First-principles data

crystal  space group  case  theory  deformation potential Ξ of the conduction band [eV]
inverse spinel MgIn$_2$O$_4$  P4$_1$22, no. 91  temperature: 900, bands: hse06, carriers: electrons, doping: 19  strained cells' levels (r2SCAN, without spin-orbit coupling)  3.8
MgGeAs$_2$  I$\bar{4}$2d, no. 122  -  strained cells' levels (r2SCAN, without spin-orbit coupling)  5.6
Si$_2$BP  I$\bar{4}$2d, no. 122  -  strained cells' levels (r2SCAN, without spin-orbit coupling)  3.1
BaCu$_2$GeS$_4$  P3$_1$21, no. 152  -  strained cells' levels (r2SCAN, without spin-orbit coupling)  4.9